At the HSE06 hybrid DFT level, Ti2IBr3 (space group Pmn21) shows a size of the largest magnetic moment inside any titanium atomic sphere of 1.61 μ_B.